Within HSE, Mn on In's site in bixbyite In2O3 (space group Ia-3) (in its lowest form at each charge) (remark: not checked against measurements) is found to have a relaxation volume (charge +1, Fermi level at the valence band top) of -10.7 Å³ and a relaxation volume (charge +1, Fermi level at the conduction band bottom) of -4.7 Å³.
Within HSE, the boron vacancy (V(B)) in boron nitride (space group F-43m, no. 216) (most stable configuration of each charge state) (remark: not checked against measurements) is found to have a relaxation volume (charge -2, Fermi level at the valence band top) of 2.6 Å³, a relaxation volume (charge -2, Fermi level at the conduction band bottom) of 1.5 Å³, a slope of the formation energy with tensile biaxial strain in the (001) plane (charge -2, Fermi level at the valence band top) of -100 meV/%, a slope of the formation energy with tensile strain under uniaxial stress along [110] (charge -2, Fermi level at the valence band top, minimum over orientations) of -81 meV/% and a slope of the formation energy with tensile strain under uniaxial stress along [110] (charge -2, Fermi level at the valence band top, maximum over orientations) of -20 meV/%.
Interstitial In in HfO2 (space group Pca21) (in the lowest form on its migration path) was studied in r²SCAN (remark: a rival form or path lies close; not checked against measurements), where its relaxation volume (charge +1, Fermi level at the valence band top) equals 20.1 Å³ and its relaxation volume (charge +1, Fermi level at the conduction band bottom) equals 21.9 Å³.
Copper at a substitutional site (Cu(Ge)) in diamond-cubic germanium (most stable configuration of each charge state) was studied in HSE (remark: the spin is unsure), where its relaxation volume (charge -1, Fermi level at the valence band top) equals -3.7 Å³, its relaxation volume (charge -1, Fermi level at the conduction band bottom) equals -11.8 Å³, its slope of the formation energy with tensile biaxial strain in the (001) plane (charge -1, Fermi level at the valence band top, minimum over orientations) equals -103 meV/%, its slope of the formation energy with tensile biaxial strain in the (001) plane (charge -1, Fermi level at the valence band top, maximum over orientations) equals 84 meV/%, its slope of the formation energy with tensile strain under uniaxial stress along [110] (charge -1, Fermi level at the valence band top, minimum over orientations) equals -50 meV/% and its slope of the formation energy with tensile strain under uniaxial stress along [110] (charge -1, Fermi level at the valence band top, maximum over orientations) equals 41 meV/%.
Within HSE, Fe on Al's site in alpha-Al2O3 (space group R-3c) (in its lowest form at each charge) (remark: not checked against measurements) is found to have a relaxation volume (charge +1, Fermi level at the valence band top) of 0.5 Å³ and a relaxation volume (charge +1, Fermi level at the conduction band bottom) of 8.7 Å³.
Within HSE, O on N's site in Si2N2O (space group Cmc21) (in its lowest form at each charge) (remark: not checked against measurements) is found to have a relaxation volume (charge -1, Fermi level at the valence band top) of 1.4 Å³, a relaxation volume (charge -1, Fermi level at the conduction band bottom) of -7.9 Å³, a slope of the formation energy with tensile biaxial strain in the (001) plane (charge -1, Fermi level at the valence band top) of -130 meV/% and a slope of the formation energy with tensile strain under uniaxial stress along [100] (charge -1, Fermi level at the valence band top) of -48 meV/%.
Within r²SCAN, argon diffusing interstitially in titanium(III) nitride (space group Fm-3m, no. 225) (at the highest saddle point of the 3D migration path, Ar with 4 N and 4 Ti neighbors and host N off-site, while at the energy minimum Ar displaces one N and sits on its site) (remark: rough, from a coarse k-mesh) is found to have a relaxation volume of 27.4 Å³.
Within HSE, the arsenic–oxygen complex (As(Si)–O(i)) in 4H-carborundum (most stable configuration of each charge state) (remark: not checked against measurements) is found to have a relaxation volume (charge -1, Fermi level at the valence band top) of 11.4 Å³, a relaxation volume (charge -1, Fermi level at the conduction band bottom) of 11.1 Å³, a slope of the formation energy with tensile biaxial strain in the (001) plane (charge -1, Fermi level at the valence band top) of -243 meV/%, a slope of the formation energy with tensile strain under uniaxial stress along [100] (charge -1, Fermi level at the valence band top, minimum over orientations) of -100 meV/% and a slope of the formation energy with tensile strain under uniaxial stress along [100] (charge -1, Fermi level at the valence band top, maximum over orientations) of -88 meV/%.
Within r²SCAN, Ir on Al's site in θ-CuAl2 (space group I4/mcm) (remark: not checked against measurements) is found to have a relaxation volume of -5.1 Å³, a slope of the formation energy with tensile biaxial strain in the (001) plane of -47 meV/% and a slope of the formation energy with tensile strain under uniaxial stress along [100] of -15 meV/%.
Within DD-r2SCAN, a manganese-for-gallium substitution (Mn(Ga)) in monoclinic gallia (most stable configuration of each charge state) (remark: not checked against measurements) is found to have a relaxation volume (charge -1, Fermi level at the valence band top) of 7.2 Å³ and a relaxation volume (charge -1, Fermi level at the conduction band bottom) of 0.0 Å³.
Within r²SCAN, the carbon–hydrogen complex (C(i)–H(i)) in diamond cubic elemental silicon (most stable configuration of each charge state) is found to have a relaxation volume (charge +1, Fermi level at the valence band top) of 11.2 Å³, a relaxation volume (charge +1, Fermi level at the conduction band bottom) of 8.4 Å³, a slope of the formation energy with tensile biaxial strain in the (001) plane (charge +1, Fermi level at the valence band top, minimum over orientations) of -163 meV/%, a slope of the formation energy with tensile biaxial strain in the (001) plane (charge +1, Fermi level at the valence band top, maximum over orientations) of 67 meV/%, a slope of the formation energy with tensile strain under uniaxial stress along [110] (charge +1, Fermi level at the valence band top, minimum over orientations) of -84 meV/% and a slope of the formation energy with tensile strain under uniaxial stress along [110] (charge +1, Fermi level at the valence band top, maximum over orientations) of 82 meV/%.
Within RPBE, indium at a substitutional site (In(Co)) in hcp cobalt metal (space group P63/mmc, no. 194) (remark: this method missed its lab check) is found to have a relaxation volume of 9.3 Å³, a slope of the formation energy with tensile biaxial strain in the (001) plane of -153 meV/% and a slope of the formation energy with tensile strain under uniaxial stress along [100] of -43 meV/%.
Within r²SCAN, the arsenic–vacancy complex (As(N)–V(N)) in wurtzite gallium mononitride (most stable configuration of each charge state) (remark: not checked against measurements) is found to have a relaxation volume (charge -1, Fermi level at the valence band top) of 15.2 Å³, a relaxation volume (charge -1, Fermi level at the conduction band bottom) of 9.5 Å³, a slope of the formation energy with tensile biaxial strain in the (001) plane (charge -1, Fermi level at the valence band top) of -195 meV/%, a slope of the formation energy with tensile strain under uniaxial stress along [100] (charge -1, Fermi level at the valence band top, minimum over orientations) of -115 meV/% and a slope of the formation energy with tensile strain under uniaxial stress along [100] (charge -1, Fermi level at the valence band top, maximum over orientations) of 33 meV/%.
Cobalt at a substitutional site (Co(Ta)) in elemental tantalum (space group Im-3m, no. 229) was studied in r²SCAN (remark: it's magnetic in only some functionals), where its relaxation volume (216-site supercell) equals -7.0 Å³, its distance from the defect atom to the nearest Ta atom equals 2.79 Å, its Bader charge of the Co defect atom equals -0.81 e and its local magnetic moment of the Co defect atom along the cell's equals 1.40 μB.
Interstitial He in rock-salt ZrN (space group Fm-3m) (in the lowest form on its migration path) was studied in GGA-PBEsol (remark: not checked against measurements), where its relaxation volume equals 4.8 Å³.
The bound B–vacancy pair, with the vacancy on the Ta site, in tantalum(III) nitride (space group P-6m2, no. 187) (B adjacent to 2 N) was studied in r²SCAN (remark: rough, from a coarse k-mesh), where its relaxation volume equals -0.9 Å³.